DFT results

Formula  Space group  Case  Theory  Result
vanadium nickel silicide (VNiSi)  Pnma, #62  (010) face, 7.0 Å film  PBEsol+DMFT  computed band gap 0.00 eV
intermetallic Ag₃Zn₃In  P6₃/m, #176  -  r2SCAN+D3(BJ)+SOC  density of states within about 0.4 eV of the Fermi level 0.235 states/eV per atom